DFT results

MgCoPt$_{2}$B [P4/mmm], on the lattice of MgCoNi2B by PET-OMat-S (machine-learned potential) => elastic constant C44 98.75 GPa, Poisson's ratio (Hill average) 0.340, longitudinal speed of sound in a polycrystal 6.280 km/s, transverse speed of sound in a polycrystal 3.092 km/s, elastic Debye temperature 460.5 K
Zr$_{2}$FeAs$_{2}$ [P6$_{3}$/mmc] by SevenNet-l3i5 (machine-learned potential) (remark: doubtful: it relaxed to a cell whose proportions differ from the given one's by over 8%) => elastic constant C44 74.19 GPa, Poisson's ratio (Hill average) 0.357, longitudinal speed of sound in a polycrystal 5.298 km/s, transverse speed of sound in a polycrystal 2.495 km/s, elastic Debye temperature 319.9 K
Fe$_{3}$Si$_{2}$ [R-3m] by MACE-MPA-0 (machine-learned potential) => elastic constant C44 65.95 GPa, Poisson's ratio (Hill average) 0.280, longitudinal speed of sound in a polycrystal 6.333 km/s, transverse speed of sound in a polycrystal 3.503 km/s, elastic Debye temperature 503.0 K
In5Ga2N7 [R3m] by GFN1-xTB (tight binding) => elastic constant C44 31.48 GPa, Poisson's ratio (Hill average) 0.318, Vickers hardness (empirical estimate) 5.142 GPa, longitudinal speed of sound in a polycrystal 4.592 km/s, transverse speed of sound in a polycrystal 2.374 km/s, elastic Debye temperature 314.4 K
Na2Ga2GeSn [P-6m2] by SevenNet-l3i5 (machine-learned potential) => elastic constant C44 12.75 GPa, Poisson's ratio (Hill average) 0.363, longitudinal speed of sound in a polycrystal 3.181 km/s, transverse speed of sound in a polycrystal 1.474 km/s, elastic Debye temperature 175.6 K
CsCl-type InLa by r2SCAN => elastic constant C44 40.20 GPa, Poisson's ratio (Hill average) 0.312, longitudinal speed of sound in a polycrystal 3.457 km/s, transverse speed of sound in a polycrystal 1.808 km/s, elastic Debye temperature 191.8 K
LiYRhSb [F-43m] by r2SCAN => elastic constant C44 65.25 GPa, Poisson's ratio (Hill average) 0.279, longitudinal speed of sound in a polycrystal 4.887 km/s, transverse speed of sound in a polycrystal 2.707 km/s, elastic Debye temperature 341.7 K
face-centered cubic Rn by HSE06+D3 => elastic constant C44 1.37 GPa, Poisson's ratio (Hill average) 0.267
Ir$_{3}$AgCu$_{2}$ [P3m1] by MACE-MPA-0 (machine-learned potential) => elastic constant C44 52.36 GPa, Poisson's ratio (Hill average) 0.328, longitudinal speed of sound in a polycrystal 4.499 km/s, transverse speed of sound in a polycrystal 2.275 km/s, elastic Debye temperature 313.1 K
ordered Zn$_{0.6}$Hg$_{0.4}$Se$_{0.2}$Te$_{0.8}$ [R3m] by Stillinger-Weber (force field) => elastic constant C44 17.25 GPa, Poisson's ratio (Hill average) 0.340, longitudinal speed of sound in a polycrystal 3.282 km/s, transverse speed of sound in a polycrystal 1.618 km/s, elastic Debye temperature 175.8 K
ScAu$_{2}$Zn [Fm-3m] by PBEsol => elastic constant C44 39.82 GPa, Poisson's ratio (Hill average) 0.411, longitudinal speed of sound in a polycrystal 3.590 km/s, transverse speed of sound in a polycrystal 1.393 km/s, elastic Debye temperature 183.0 K
ThSi2-type BaGe$_{2}$ by MACE-MPA-0 (machine-learned potential) => elastic constant C44 15.73 GPa, Poisson's ratio (Hill average) 0.331, longitudinal speed of sound in a polycrystal 3.612 km/s, transverse speed of sound in a polycrystal 1.816 km/s, elastic Debye temperature 197.6 K